Calculated properties

zinc-blende GaAs in F-43m, Pt on Ga's site, charge 0, spin 3/2, about Td symmetry, nucleus: Ga with 4 As at 2.45 to 2.46 Å, 6.92 Å from the atom with the most spin, mean of 12 alike; HSE06 (remark: the ground state is unsure; the isotropic part lacks core polarization); principal ⁶⁹Ga hyperfine value (smallest in size): 1.09 MHz; principal ⁶⁹Ga hyperfine value (middle in size): 1.09 MHz; principal ⁶⁹Ga hyperfine value (largest in size): 1.62 MHz
gallium mononitride (GaN), Mn-for-Ga substitution neighboring a N vacancy defect (Mn<sub>Ga</sub>–Vac<sub>N</sub>), charge +1, spin 2, about Cs symmetry, nucleus: Ga with 4 N at 1.94 to 1.98 Å, 3.25 Å from the atom with the most spin; HSE06 (remark: the isotropic part lacks core polarization); principal ⁶⁹Ga hyperfine value (smallest in size): 18.8 MHz; principal ⁶⁹Ga hyperfine value (middle in size): 18.9 MHz; principal ⁶⁹Ga hyperfine value (largest in size): 21.4 MHz
monoclinic gallium sesquioxide, F-for-O substitution neighboring a Fe-for-Ga substitution (F<sub>O</sub>–Fe<sub>Ga</sub>), charge 0, spin 2, on the O site with 3 Ga at a mean 1.91 Å and the Ga site with 6 O at a mean 2.00 Å, about C1 symmetry, nucleus: Ga with 4 O at 1.81 to 1.86 Å, 3.37 Å from the atom with the most spin; HSE06 (remark: the isotropic part lacks core polarization); principal ⁶⁹Ga hyperfine value (smallest in size): 9.06 MHz; principal ⁶⁹Ga hyperfine value (middle in size): 9.60 MHz; principal ⁶⁹Ga hyperfine value (largest in size): 11.4 MHz